According to PBEsol, Fe$_8$Sb$_3$As (I4mm) has an atomic volume of 14.6 Å³/atom.
According to PBEsol, CaYC4 (Cmmm) (+3% uniaxial strain along [001]) has an atomic volume of 14.4 Å³/atom.